Formula; Case; Functional; Remark; Net Cu growth per cycle (300 °C) [atoms/nm²]; Net Cu growth per cycle (400 °C) [atoms/nm²]
[Cu(Me-amd)]2/SiH₄ thermal ALD of Cu on Cu(111); doses: 10 Pa for 2 s then 100 Pa for 10 s, with 5 s purges, Me-amd: N,N'-dimethylacetamidinate; a mean-field microkinetic model on optB88-vdW//rev-vdW-DF2 (worse than guessing on published processes); "this model missed its lab check; the precursor already loosens a ligand as it lands; the model has no sink for the precursor's carbon, so any that stays limits growth; unlimited, CVD-like growth from an endless supply of gas, with solid Si3N4 favoured"; 5600; 160000